compound & symmetry & functional & theoretical gap between the non-4f bands in the Hubbard-I approximation [eV] \\
\hline
tetragonal Eu$_2$MoO$_6$ & #121 & PBEsol & 3.6 \\